DFT results

| Compound | Case | Method | Remark | CQ(⁵⁵Mn) [MHz] |
|---|---|---|---|---|
| wurtzite gallium(III) nitride | (V_Ga + Mn_Ga) complex, charge -2, spin 3/2, about Cs symmetry, nucleus: Mn with 4 N at 1.72 to 1.99 Å, part of the defect and with the most spin | DD-PBE0 on HSE06 geometries | not checked against measurements; may be spin-contaminated | 70.1 |
| zinc-blende gallium(III) phosphide | Mn_Ga center, charge 0, spin 2, about C3v symmetry, nucleus: Mn with 4 P at 2.40 to 2.42 Å, part of the defect and with the most spin | DD-PBE0 on HSE06 geometries | not checked against measurements; rough, as it's sensitive to the k-mesh | 41.0 |